Computed values

According to r2SCAN+rVV10, pentakis(dimethylamido)tantalum adsorbed on a full inhibitor layer of aniline (bound by aniline → C6H6N* + ½ H2; 1.9 per nm²) on clean Ru(0001) (1.57 nm² cell) has a shortest distance from the molecule's H to the surface's Ru of 2.96 Å, a vertical position of the precursor's Ta atom relative to the topmost non-hydrogen atom of the unperturbed layer, positive above of 3.7 Å and a Bader charge of the adsorbate of -0.02 e.
At the transition-state theory on HSE06-D3(BJ)//r2SCAN+rVV10 level, MoO2Cl2 adsorbed on a full inhibitor layer of butanethiol (bound by BuSH + OH* → C4H9S* + H2O; 3.1 per nm²) on a-Ta2O5 (4.7 OH/nm²) (1.27 nm² cell, gas at 10 Pa) (remark: not checked against measurements; one patch of a glass that a learned potential made; the slab has a lower form; with estimated vibrations) shows a log10(equilibrium coverage) of the molecularly adsorbed species at 400 °C, as a fraction of sites and with reactions neglected of -6.3.
At the PBE0-D3(BJ)//ωB97X-D3(BJ) level, dissociative electron attachment to gas-phase CBr producing C⁻ and Br (remark: not checked against measurements) shows a thermochemical threshold at 0 K of 2.16 eV.
At the GGA-PBEsol level, diffusion of the interstitial H along the Σ5 (210)[001] symmetric tilt grain boundary in L12 Al3Sc (remark: not checked against measurements) shows an energy barrier to migration along [001] of 0.43 eV, an energy barrier to migration along [1-20] of 0.54 eV, a lowest-direction migration energy relative to bulk of 0.23 eV and a migration barrier in the easiest direction minus the bulk's, plus the segregation energy of -0.22 eV.
At the B3LYP-D4/C-PCM level, INT2 for Si–O cleavage by HF in the SiO2 cluster model Si(OSiH3)2Cl-OSiH3 in aqueous solution (3 further explicit waters, etchant at 1 mol/L, associative path; at this point: adduct) (remark: a structure keeps a stray imaginary mode) shows an internuclear distance of the scissile Si–O bond to the leaving group of 1.822 Å, an interatomic distance between Si and F in the new bond of 1.621 Å and a ∠(new bond, bond to LG) of 89 deg.
According to transition-state theory on rev-vdW-DF2//r2SCAN+rVV10, bis(tert-butylimido)bis(dimethylamido)molybdenum adsorbed on a full inhibitor layer of bis(dimethylamino)dimethylsilane (bound by SiMe2(NMe2)2 → SiC4H12N* + C2H6N*; 1.1 per nm²) on bare TiN(100) (1.78 nm² cell) (remark: not checked against measurements; with estimated vibrations) has a log10 of the molecular desorption rate constant in s⁻¹ at 150 °C of 12.6.
According to HSE06 on r2SCAN geometries, Zn-site-doped ZnO (P63mc, [Mg]/([Mg]+[Zn]) = 2.78%, N_Mg = 1.2×10²¹ cm⁻³) (periodic array of neutral dopants, at the undoped r2SCAN lattice, no spin-orbit coupling) (remark: not checked against measurements) has a conduction band velocity normalized to the undoped band's at the level one electron per dopant would reach (corrected for the dopant array's band folding) of 1, a conduction-band spectral weight after unfolding, at the energy one electron per impurity atom would reach of 99 %, a Mg character of the CB (at EF for 1 e⁻ per dopant) of 0.4 % and a conduction-band character from the original atom on the dopant site before substitution, at the one-electron-per-dopant Fermi level of 1.3 %.
According to HSE06 on r2SCAN geometries, a Ga atom (bonded to 4 O; 3.82 Å from the defect) at interstitial H (charge -1; as H on metal; nearest metals Ga at 1.6 Å, Zn at 1.8 Å, Ga at 3.0 Å, Zn at 3.2 Å and Ga at 3.3 Å) in underdense amorphous InGaZnO4 of density 5.24 g/cm³ (remark: such values missed their lab check; a learned potential made the glass; usually not the lowest form at this charge) has a ⁷¹Ga NMR quadrupolar coupling parameter C_Q of 10.3 MHz.
At the scalar-relativistic r2SCAN level, an isolated pair of neutral Zn and W atoms (lowest electronic state found, positive if the W end is positive) shows a dipole at 0.35 Å internuclear separation of -0.66 D, a dipole at 0.4 Å internuclear separation of 1.54 D, a dipole at 0.45 Å internuclear separation of 2.84 D, a dipole at 0.5 Å internuclear separation of 3.26 D, a dipole at 0.6 Å internuclear separation of 5.45 D and a dipole at 0.7 Å internuclear separation of 3.59 D.
According to PBEsol ΔSCF on r2SCAN geometries, Si on C's site next to interstitial O in 4H-SiC (P63mc) (4H polytype, charge +2, on the C site with 4 Si at 1.88 to 1.90 Å, atom: C with 5 Si at 1.94 to 2.21 Å, 2.0 Å from the defect) (remark: such values missed their lab check) has a C 1s XPS chemical shift vs. the equivalent site in the defect-free crystal of 2.04 eV and a ΔEB(C 1s) relative to the perfect-crystal C site average of 2.02 eV.
At the TASK level, an O vacancy near the interface of SiO2 on the polar faces of 4H-SiC (0.9 Å into the amorphous SiO2 from interface 1, the Si face, (0001), of 4H-SiC against SiO2) (remark: one site in one model; a metastable level in HSE06; the same calculation in HSE06 missed its lab check) shows a trap energy ET − EV for the +2/+1 transition, with EV of 4H-SiC of 0.19 eV.
According to HSE06 on r2SCAN geometries, In-site-doped InP (F-43m) with 7.3×10²⁰ Mg atoms per cm³ (3.7% of that sublattice) (periodic array of neutral dopants, at the undoped r2SCAN+rVV10 lattice, no spin-orbit coupling) (remark: this method missed its lab check) has a calculated doped-minus-undoped band gap difference using the host-like band edges of 0.021 eV.